Calculated properties

Compound; Symmetry; Case; Theory; Remark; Result
Ti8PbGe3; Imm2; -; r2SCAN+SOC; -; electronic DOS in a window of about ±0.4 eV centered on the Fermi energy 0.738 states/eV per atom
TaSe2; R-3m; -; HSE06+D3(BJ); -; electronic DOS in a window of about ±0.4 eV centered on the Fermi energy 0.382 states/eV per atom
CrTiAs2; P-3m1; at the lattice parameters of CrHfAs2; DFT-HSE06; -; "electronic DOS in a window of about ±0.4 eV centered on the Fermi energy 0.456 states/eV per atom; maximum spin magnetic moment on a single atom 3.559 μ_B"
Ti4NbWAl6; C2/m; -; r2SCAN+D3(BJ)-ATM; -; electronic DOS in a window of about ±0.4 eV centered on the Fermi energy 0.625 states/eV per atom
ordered Ta0.5Nb0.5WC; Pm; -; vdW-DF-cx; -; electronic DOS in a window of about ±0.4 eV centered on the Fermi energy 0.389 states/eV per atom
ordered Hf0.25Zr0.75Pd2; Immm; -; OFR2; -; electronic DOS in a window of about ±0.4 eV centered on the Fermi energy 0.543 states/eV per atom
LuWO4; P2/c; P = 10 GPa; r2SCAN+SOC; -; electronic DOS in a window of about ±0.4 eV centered on the Fermi energy 0.414 states/eV per atom
ordered Al1.5Ga0.5NAs; Amm2; -; HISS; -; electronic DOS in a window of about ±0.4 eV centered on the Fermi energy 0.079 states/eV per atom
Co2AlSi; Immm; -; DFT (LDA); -; "electronic DOS in a window of about ±0.4 eV centered on the Fermi energy 0.615 states/eV per atom; spin polarisation near the Fermi level 2.83 %; maximum spin magnetic moment on a single atom 0.462 μ_B"
ordered Hf0.75Zr0.25B; Cm; -; DFT-r2SCAN; -; "electronic DOS in a window of about ±0.4 eV centered on the Fermi energy 0.507 states/eV per atom; highest phonon frequency at q = 0 for the cell used in the calculation 605.4 cm⁻¹; energy relative to the composition-weighted average of HfB and ZrB in their Cmcm forms 3.003 meV per atom"
V6Pd2CuAu; Amm2; -; DFT-PBEsol; doubtful: it relaxed to a cell whose proportions differ from the given one's by over 8%; "electronic DOS in a window of about ±0.4 eV centered on the Fermi energy 0.877 states/eV per atom; Hill-averaged shear modulus G_H 54.20 GPa; Hill Young's modulus E_H 149.0 GPa; highest phonon frequency at q = 0 for the cell used in the calculation 319.0 cm⁻¹; energy relative to the composition-weighted average of V3PdCu and V3PdAu in their I4mm forms 11.48 meV per atom; Hill-averaged Poisson ratio 0.375"
Sr3Sc2O7; I4/mmm; -; optB86b-vdW; -; electronic DOS in a window of about ±0.4 eV centered on the Fermi energy 0.911 states/eV per atom